Calculated properties

crystal; symmetry; functional; remark; top zone-centre optical mode [cm-1]
Pd2HfMg; #225; optB88-vdW; without LO-TO splitting; 266
CsMg4Bi3; P4/mmm; AM05; without LO-TO splitting; 256